Relaxed structures from a DFT study of these cases:
- bis(dimethylamino)dimethylsilane adsorbed on bare cubic TaN(100), distorted
- the reaction SiMe2(NMe2)2 → SiMe2(NMe2)* + NMe2* (SiMe2(NMe2)2 = bis(dimethylamino)dimethylsilane) on bare cubic TaN(100), distorted
- the reaction SiMe2(NMe2)2 → C6H17N2Si* + H* (by C-H scission, with the H going to the surface's N; SiMe2(NMe2)2 = bis(dimethylamino)dimethylsilane) on bare cubic TaN(100), distorted

They can include metastable forms and reference structures, such as a clean host or a free molecule. Learned potentials proposed many of the starting structures, and made any amorphous part.

A slab (C6H18N50SiTa48), relaxed in r2SCAN+rVV10 with the first 32 atoms held:
123
Lattice="12.4087 0 0 0 12.4087 0 0 0 27.5" pbc="T T F"
N 0 0 6
N 3.102 0 6
N 6.204 0 6
N 9.306 0 6
Ta 1.551 1.551 6
Ta 4.653 1.551 6
Ta 7.755 1.551 6
Ta 10.858 1.551 6
N 0 3.102 6
N 3.102 3.102 6
N 6.204 3.102 6
N 9.306 3.102 6
Ta 1.551 4.653 6
Ta 4.653 4.653 6
Ta 7.755 4.653 6
Ta 10.858 4.653 6
N 0 6.204 6
N 3.102 6.204 6
N 6.204 6.204 6
N 9.306 6.204 6
Ta 1.551 7.755 6
Ta 4.653 7.755 6
Ta 7.755 7.755 6
Ta 10.858 7.755 6
N 0 9.306 6
N 3.102 9.306 6
N 6.204 9.306 6
N 9.306 9.306 6
Ta 1.551 10.858 6
Ta 4.653 10.858 6
Ta 7.755 10.858 6
Ta 10.858 10.858 6
Ta 9.131 0.008 8.134
N 4.609 1.363 8.098
N 10.81 1.382 8.099
N 1.594 1.689 8.135
N 7.78 1.748 8.145
N 1.568 4.435 8.118
N 4.614 4.809 8.078
N 10.817 4.82 8.109
Ta 2.916 6.172 8.148
Ta 9.098 6.216 8.14
N 4.554 7.616 8.117
N 10.815 7.551 8.092
N 1.583 7.93 8.143
Ta 9.495 9.288 8.145
N 1.507 10.662 8.139
N 7.778 10.666 8.116
N 4.679 11.009 8.104
N 10.819 11.014 8.104
Ta 2.954 12.342 8.147
Ta 6.304 0.007 8.213
Ta 3.288 3.084 8.154
Ta 6.06 3.106 8.228
Ta 9.487 3.102 8.156
Ta 12.279 3.088 8.194
N 7.751 4.487 8.151
Ta 0.081 6.194 8.208
Ta 6.249 6.218 8.24
N 7.781 7.92 8.151
Ta 6.093 9.259 8.21
Ta 12.261 9.285 8.211
Ta 3.249 9.362 8.156
Ta 0.08 12.398 8.225
Ta 1.418 1.446 10.244
Ta 7.636 1.449 10.246
Ta 4.764 1.482 10.211
Ta 10.972 1.474 10.217
Ta 10.975 4.705 10.219
Ta 1.426 4.752 10.217
Ta 7.618 4.766 10.245
Ta 4.792 7.65 10.238
Ta 1.416 7.66 10.243
Ta 10.961 7.71 10.216
Ta 10.98 10.944 10.224
Ta 1.435 10.968 10.245
Ta 4.754 10.952 10.223
Ta 7.639 10.967 10.224
N 3.102 3.095 10.296
N 9.321 3.117 10.304
Ta 4.717 4.685 10.317
N 3.142 9.29 10.291
N 9.321 9.317 10.261
N 3.088 0.014 10.448
N 9.294 0.003 10.42
N 3.067 6.221 10.405
N 9.309 6.179 10.365
Ta 7.678 7.694 10.438
N 6.204 9.331 10.503
N 0.029 3.095 10.562
N 6.261 3.083 10.553
N 0.035 9.319 10.56
N 6.19 0.008 10.92
N 12.383 6.197 10.897
N 12.396 12.407 10.944
N 6.161 6.157 11.277
N 8.1 7.974 12.515
H 10.241 8.18 12.508
N 4.537 4.541 12.693
H 8.325 10.101 12.674
H 4.041 2.499 12.846
H 2.45 4.248 12.801
H 9.611 6.533 12.787
H 5.784 2.838 12.934
H 2.952 5.95 12.877
H 6.684 9.472 12.945
Si 5.866 5.781 12.95
C 9.403 7.585 12.981
C 7.739 9.246 13.099
C 4.801 3.192 13.231
H 7.778 4.175 13.229
C 3.207 4.941 13.194
H 4.468 7.802 13.44
C 7.267 4.929 13.838
C 5.163 7.159 13.989
H 8.005 5.674 14.135
H 9.528 7.773 14.058
H 7.944 9.266 14.179
H 4.728 3.186 14.325
H 3.168 4.883 14.288
H 5.978 7.786 14.351
H 6.91 4.425 14.74
H 4.625 6.764 14.855

A slab (C6H18N50SiTa48), relaxed in r2SCAN+rVV10 with the first 32 atoms held:
123
Lattice="12.4087 0 0 0 12.4087 0 0 0 27.5" pbc="T T F"
N 0 0 6
N 3.102 0 6
N 6.204 0 6
N 9.306 0 6
Ta 1.551 1.551 6
Ta 4.653 1.551 6
Ta 7.755 1.551 6
Ta 10.858 1.551 6
N 0 3.102 6
N 3.102 3.102 6
N 6.204 3.102 6
N 9.306 3.102 6
Ta 1.551 4.653 6
Ta 4.653 4.653 6
Ta 7.755 4.653 6
Ta 10.858 4.653 6
N 0 6.204 6
N 3.102 6.204 6
N 6.204 6.204 6
N 9.306 6.204 6
Ta 1.551 7.755 6
Ta 4.653 7.755 6
Ta 7.755 7.755 6
Ta 10.858 7.755 6
N 0 9.306 6
N 3.102 9.306 6
N 6.204 9.306 6
N 9.306 9.306 6
Ta 1.551 10.858 6
Ta 4.653 10.858 6
Ta 7.755 10.858 6
Ta 10.858 10.858 6
Ta 9.175 0.008 8.111
N 4.609 1.363 8.102
N 10.866 1.37 8.142
N 1.597 1.725 8.103
N 7.761 1.723 8.15
Ta 9.453 3.078 8.11
N 1.601 4.454 8.097
N 7.77 4.496 8.135
N 4.609 4.833 8.084
N 10.841 4.814 8.142
Ta 9.164 6.227 8.12
N 4.602 7.572 8.105
N 10.868 7.576 8.137
N 1.599 7.936 8.101
N 7.735 7.905 8.132
Ta 9.429 9.273 8.117
N 1.59 10.665 8.094
N 7.769 10.689 8.134
N 4.613 11.047 8.099
N 10.842 11.007 8.148
Ta 6.296 0.003 8.23
Ta 3.326 3.097 8.174
Ta 6.045 3.112 8.196
Ta 12.325 3.097 8.229
Ta 0.153 6.194 8.19
Ta 2.894 6.195 8.169
Ta 3.318 9.316 8.156
Ta 6.051 9.291 8.212
Ta 12.321 9.302 8.234
Ta 0.152 12.4 8.199
Ta 2.89 12.398 8.161
Ta 6.273 6.204 8.271
Ta 7.629 1.429 10.244
Ta 4.776 1.455 10.221
Ta 1.424 1.624 10.225
Ta 10.976 1.664 10.238
Ta 10.985 4.535 10.239
Ta 1.417 4.563 10.216
Ta 7.65 4.742 10.228
Ta 1.416 7.839 10.218
Ta 10.985 7.868 10.235
Ta 10.982 10.742 10.243
Ta 1.431 10.789 10.216
Ta 4.771 10.959 10.216
Ta 7.633 10.986 10.232
N 3.12 3.096 10.35
N 9.308 3.107 10.341
N 3.053 6.205 10.335
N 9.32 6.192 10.32
Ta 4.794 7.65 10.255
N 3.133 9.298 10.326
N 9.31 9.305 10.348
N 3.062 0.001 10.38
N 9.302 0.001 10.355
Ta 4.751 4.747 10.361
Ta 7.65 7.643 10.384
N 6.252 3.085 10.508
N 12.376 6.201 10.543
N 6.234 9.328 10.497
N 12.369 12.405 10.552
N 0.017 3.093 10.933
N 0.026 9.309 10.915
N 6.19 12.405 10.942
N 6.278 6.11 11.178
H 3.876 7.985 12.291
N 4.652 4.858 12.648
N 7.642 7.599 12.669
H 2.809 5.9 12.771
H 9.744 7.311 12.85
H 4.621 2.749 12.896
H 8.799 5.822 12.877
Si 5.956 6.432 12.9
H 6.912 9.576 12.9
H 6.229 3.476 13
H 2.689 4.145 13.005
C 4.662 7.815 13.049
C 3.304 5.034 13.207
C 8.803 6.866 13.203
H 5.106 8.788 13.249
H 8.649 9.393 13.162
C 5.181 3.625 13.258
C 7.673 8.918 13.317
H 4.058 7.545 13.921
H 5.079 3.646 14.348
H 3.341 5.157 14.298
H 8.816 6.892 14.298
H 7.512 8.833 14.4
C 6.392 5.944 14.671
H 7.12 5.137 14.758
H 5.487 5.627 15.194
H 6.796 6.808 15.204
